Computed values

Task: estimate the PBE0-D3(BJ)//ωB97X-D3(BJ) result for the gas-phase dissociative ionization e⁻ + OsO2F → OsO2⁺ + F + 2 e⁻ (remark: not checked against measurements).
Answer: thermodynamic threshold energy at 0 K 14.90 eV

Task: estimate the r²SCAN+rVV10 result for isolated potassium atom on a free-standing hexagonal BN monolayer with a quadruple vacancy, formed by removing one N atom and the three atoms bonded to it (at the transition state for passing through).
Answer: deformation energy, E_def, of the 2D sheet 0.27 eV